First-principles data

| Crystal | Symmetry | Theory | Remark | Formation energy referenced to the I41/amd phases of Sc2SiO5 and Sc2GeO5 [meV/atom] |
|---|---|---|---|---|
| Sc4SiGeO10 | I-4m2 | r2SCANh | doubtful: it includes the strain energy of another functional's geometry | 3.257 |